With r2SCAN meta-GGA, we obtain for the (110) surface of Pd2AgGa (P4/mmm) (8.2 Å film) a WF of 4.6 eV.

With r2SCAN+D3(BJ), we obtain for a nanosheet of TiZrHfTe6 (No. 8) (number of layers: 2) a WF of 5.0 eV.